First-principles data

Task: estimate the PBEsol ΔSCF on r2SCAN+rVV10 geometries result for a surface W atom (bonded to 10 W, and to Cl of the adsorbate; level with the adsorbate-free surface's top heavy atom; one of 2 alike) beside reacted SiH3Cl (split into SiH3 (on W) and Cl (on W)) on bare W(110) surface (adsorption density 0.88 nm⁻²) (remark: its lab check passed, but had no case like this; other products may be lower).
Answer: E_B(W 4f7/2) (E_F = 0, calibrated to one experimental line) 31.26 eV and W 4f7/2 binding energy shift relative to the substrate peak -0.13 eV